Computed values

When the Al_Sn–Al_Sn complex in tetragonal rutile SnO2 (charge 0, spin 1, about C1 symmetry, nucleus: Sn with 6 O at 2.02 to 2.26 Å, 4.86 Å from the atom with the most spin) is calculated with DD-PBE0 on HSE06 geometries, the atomic spin population (Voronoi partitioning) is -0.006 electrons.
We ran DD-PBE0 on HSE06 geometries on the La_Zr–Si_Hf complex in ordered Hf0.5Zr0.5O2 [Pc] (polar orthorhombic phase, Hf and Zr in alternate (001) planes, charge 0, spin 1/2, about C1 symmetry, nucleus: Hf with 7 O at 2.09 to 2.32 Å, 3.44 Å from the atom with the most spin) (remark: a lower, rearranged state exists) and found that its atomic spin population (Voronoi partitioning) is -0.003 electrons.
We ran PBEsol on HSE06 geometries on the N_C–Si_C complex in 4H-SiC (4H polytype, charge 0, spin 1/2, on the hexagonal site of C and the quasi-cubic site of C, about Cs symmetry, nucleus: Si with 4 Si at 2.15 to 2.19 Å, part of the defect, 2.17 Å from the atom with the most spin) (remark: this charge is never the stable one) and found that its atomic spin population (Voronoi partitioning) is 0.010 electrons.
When the Y_La–Zr_La complex in hexagonal La2O3 [P-3m1] (charge 0, spin 1/2, about Cs symmetry, nucleus: La with 7 O at 2.38 to 2.68 Å, 4.0 Å from the atom with the most spin, mean of 2 alike) is calculated with DD-PBE0 on HSE06 geometries (remark: this charge is never the stable one), the atomic spin population (Voronoi partitioning) is 0.005 electrons.
When the point defect W_Ge in Ge (at the measured lattice, charge 0, spin 1, about Td symmetry, nucleus: Ge with 3 Ge at 2.45 Å and 1 W at 2.48 Å, 2.48 Å from the atom with the most spin, mean of 4 alike) is calculated with r²SCAN on HSE06 geometries, the atomic spin population (Voronoi partitioning) is 0.007 electrons.
When the point defect Bi_Zr in monoclinic ZrO2 (charge 0, spin 1/2, about C1 symmetry, nucleus: Bi with 7 O at 2.13 to 2.43 Å, part of the defect and with the most spin) is calculated with r²SCAN on HSE06 geometries (remark: this charge is never the stable one), the atomic spin population (Voronoi partitioning) is 0.218 electrons.
We ran HSE06 hybrid DFT on the B_Al–O_N complex in AlN (charge 0, spin 1/2, about Cs symmetry, nucleus: Al with 4 N at 1.87 to 1.92 Å, 3.09 Å from the atom with the most spin, mean of 2 alike) and found that its atomic spin population (Voronoi partitioning) is 0.012 electrons, its s-orbital spin population in the atom's PAW sphere is 0.002 electrons, its site-projected net spin of p character (PAW sphere) is 0.002 electrons and its d contribution to the site's PAW-sphere spin magnetisation is 0.002 electrons.
We ran DD-PBE0 on HSE06 geometries on the Sr_Hf–Ti_Hf complex in monoclinic HfO2 (charge -1, spin 1/2, about C1 symmetry, nucleus: Hf with 7 O at 1.98 to 2.31 Å, 2.2 Å from the atom with the most spin) (remark: this charge is never the stable one) and found that its atomic spin population (Voronoi partitioning) is -0.013 electrons.
When the F_O–N_O complex in zircon-type HfSiO4 (charge -1, spin 1/2, about Cs symmetry, nucleus: Hf with 1 N at 2.08 Å, 6 O at 2.11 to 2.32 Å and 1 F at 2.29 Å, 3.37 Å from the atom with the most spin) is calculated with r²SCAN on HSE06 geometries (remark: this charge is never the stable one), the atomic spin population (Voronoi partitioning) is 0.021 electrons.
We ran PBEsol on HSE06 geometries on the Cu_Zn–Mg_Zn complex in ZnO (charge 0, spin 1/2, about C1 symmetry, nucleus: Cu with 4 O at 1.89 to 2.04 Å, part of the defect and with the most spin) and found that its atomic spin population (Voronoi partitioning) is 0.586 electrons.
When the B_Si–Hf_Si complex in alpha-quartz SiO2 [P3221] (charge 0, spin 1/2, about C1 symmetry, nucleus: Si with 4 O at 1.60 to 1.62 Å, 3.35 Å from the atom with the most spin) is calculated with PBEsol on HSE06 geometries, the atomic spin population (Voronoi partitioning) is 0.000 electrons.
When the Hf_Al–Zr_Al complex in α-Al2O3 (charge -1, spin 1/2, about C1 symmetry, nucleus: Zr with 6 O at 2.08 to 2.23 Å, part of the defect and with the most spin) is calculated with DD-PBE0 on HSE06 geometries, the atomic spin population (Voronoi partitioning) is 0.384 electrons.
When S on P's site next to S on P's site in zinc-blende GaP [F-43m] (charge +1, spin 1/2, about C2v symmetry, nucleus: P with 4 Ga at 2.36 Å, 5.97 Å from the atom with the most spin, mean of 4 alike) is calculated with HSE06 hybrid DFT (remark: this charge is never the stable one), the atomic spin population (Voronoi partitioning) is 0.009 electrons, the s-orbital spin population in the atom's PAW sphere is 0.002 electrons and the site-projected net spin of p character (PAW sphere) is 0.003 electrons.
We ran PBEsol on HSE06 geometries on the point defect Se_N in β-Si3N4 [P63/m] (charge +2, spin 1/2, on the N site with 3 Si at a mean 1.73 Å, about C3h symmetry, nucleus: Si with 3 N at 1.68 to 1.69 Å and 1 Se at 2.25 Å, 2.25 Å from the atom with the most spin, mean of 3 alike) and found that its atomic spin population (Voronoi partitioning) is 0.004 electrons.
When Au on Si's site next to Ga on Si's site in diamond cubic Si [Fd-3m] (charge +1, spin 1/2, about Cs symmetry, nucleus: Si with 4 Si at 2.33 to 2.36 Å, 6.14 Å from the atom with the most spin, mean of 2 alike) is calculated with DD-PBE0 on HSE06 geometries, the atomic spin population (Voronoi partitioning) is 0.028 electrons.
When the point defect Zn_Y in bixbyite Y2O3 (charge +2, spin 3/2, on the Y site with 6 O at a mean 2.28 Å, about C3 symmetry, nucleus: Y with 6 O at 2.22 to 2.33 Å, 2.3 Å from the atom with the most spin, mean of 3 alike) is calculated with r²SCAN on HSE06 geometries (remark: a lower, rearranged state exists; the ground state is unsure), the atomic spin population (Voronoi partitioning) is -0.009 electrons.
When the P_Ge–O_i complex in zinc blende Si0.5Ge0.5 (an ordered alloy, charge 0, spin 1/2, about Cs symmetry, nucleus: Si with 4 Ge at 2.40 to 2.41 Å, 5.98 Å from the atom with the most spin, mean of 2 alike) is calculated with DD-PBE0 on HSE06 geometries (remark: this charge is never the stable one; probably depends on the cell's size; sensitive to the k-mesh), the atomic spin population (Voronoi partitioning) is 0.018 electrons.
We ran PBEsol on HSE06 geometries on the Fe_Ga–Mg_Ga complex in beta-Ga2O3 (charge +1, spin 3/2, on the Ga site with 6 O at a mean 2.00 Å and the Ga site with 6 O at a mean 2.00 Å, about C1 symmetry, nucleus: Mg with 6 O at 1.97 to 2.20 Å, part of the defect, 3.08 Å from the atom with the most spin) (remark: the ground state is unsure) and found that its atomic spin population (Voronoi partitioning) is 0.007 electrons.
We ran PBEsol on HSE06 geometries on the point defect Ta_i in GaAs (charge +1, spin 1, about C3v symmetry, nucleus: Ga with 4 As at 2.39 to 2.61 Å and 1 Ta at 2.52 Å, 2.52 Å from the atom with the most spin) and found that its atomic spin population (Voronoi partitioning) is 0.014 electrons.
When Co on Si's site in Si2N2O [Cmc21] (charge -2, spin 3/2, about C1 symmetry, nucleus: Si with 1 O at 1.64 Å and 3 N at 1.65 to 1.75 Å, 3.16 Å from the atom with the most spin) is calculated with r²SCAN on HSE06 geometries, the atomic spin population (Voronoi partitioning) is 0.007 electrons.
We ran HSE06 hybrid DFT on Re on Ga's site in wurtzite GaN [P63mc] (charge +2, spin 1, about C3v symmetry, nucleus: Re with 4 N at 1.91 to 1.94 Å, part of the defect and with the most spin) and found that its atomic spin population (Voronoi partitioning) is 1.373 electrons, its s-orbital spin population in the atom's PAW sphere is 0.016 electrons, its site-projected net spin of p character (PAW sphere) is -0.001 electrons and its d contribution to the site's PAW-sphere spin magnetisation is 1.398 electrons.
We ran HSE06 hybrid DFT on La on Zr's site next to interstitial H in ZrSiO4 [I41/amd] (charge +1, spin 1/2, about C1 symmetry, nucleus: La with 8 O at 2.29 to 2.58 Å, part of the defect, 2.58 Å from the atom with the most spin) (remark: this charge is never the stable one) and found that its atomic spin population (Voronoi partitioning) is 0.007 electrons, its s-orbital spin population in the atom's PAW sphere is 0.001 electrons, its site-projected net spin of p character (PAW sphere) is 0.008 electrons and its d contribution to the site's PAW-sphere spin magnetisation is -0.001 electrons.
We ran HSE06 hybrid DFT on Fe on Ge's site in rutile GeO2 [P42/mnm] (charge +1, spin 3/2, about D2h symmetry, nucleus: Fe with 6 O at 1.84 to 1.88 Å, part of the defect and with the most spin) and found that its atomic spin population (Voronoi partitioning) is 2.872 electrons, its s-orbital spin population in the atom's PAW sphere is 0.016 electrons, its site-projected net spin of p character (PAW sphere) is 0.031 electrons and its d contribution to the site's PAW-sphere spin magnetisation is 2.811 electrons.